Computed values

Formula, Symmetry, Functional, Calculated band gap [eV]
RbNaCdSnCl₆, "R3, No. 146", vdW-DF3-opt2, 2.37
BeCd₃Se₄, "I-42m, No. 121", DD-r²SCANH, 2.43